Simulation summary

- Pb2HfTiO6 [I4mm], +2% biaxial strain in the (100) plane, other dimensions held: r2SCAN direction-averaged hole mass mh (harmonic mean) 0.573 m_e, E_strain 8.788 meV atom⁻¹, average in-plane normal stress (+ tensile, − compressive) 5.340 GPa
- LiF [Fm-3m], -0.8% uniaxial strain along [001]: PBEsol (remark: doubtful) direction-averaged hole mass mh (harmonic mean) 2.431 m_e